1. Sn3Ge5Se5Te3 in Cm, neutral Se vacancy (site 1 of 4), 32-atom cell: DD-RSH-CAM calculated largest spacing between adjacent energy levels near the Fermi level 0.643 eV, calculated energy of the lowest unoccupied state relative to the highest occupied state 0.643 eV
2. triclinic Cd4Sn5GeO16 in P-1, neutral Ge self-interstitial (Ge_i), 26-atom cell: MVS calculated largest spacing between adjacent energy levels near the Fermi level 0.967 eV, calculated energy of the lowest unoccupied state relative to the highest occupied state 0.967 eV